DFT results

With rSCAN, we obtain for hexagonal ScSi2 in P6/mmm (remark: doubtful: it includes the strain energy of another functional's geometry) an energy relative to the Cmcm phase of 159.7 meV atom⁻¹.